Computed values

DFT (PBE) gives PbSO4 (space group I41/a) a mass density of 6.05 g/cm^3 and a cohesive energy of 4.48 eV atom⁻¹. As measured, PbSO4 (Pnma) has a cohesive energy of 2390.4 kJ/mol (298.15 K, atomisation enthalpy at 298 K). As measured, PbSO4 (anglesite, Pnma) has a density of 6.35 g/cm³ (single crystal, specific gravity, natural gem crystal).